{"formula": "RbK2Te3", "sg": "Cmcm", "xc": "r2SCAN+rVV10", "electrons per atom (filled shells, Te 5p)": 4.8, "band centre from the Fermi level (filled shells, Te 5p) [eV]": -1.69}
{"formula": "tetragonal RuPd3Pt4", "sg": "I4/mmm", "xc": "r²SCAN", "electrons per atom (filled shells, Ru 4d)": 7.0, "band centre from the Fermi level (filled shells, Ru 4d) [eV]": -3.15, "electrons per atom (filled shells, Pd 4d)": 9.2, "band centre from the Fermi level (filled shells, Pd 4d) [eV]": -2.87, "electrons per atom (filled shells, Pt 5d)": 8.9, "band centre from the Fermi level (filled shells, Pt 5d) [eV]": -3.36}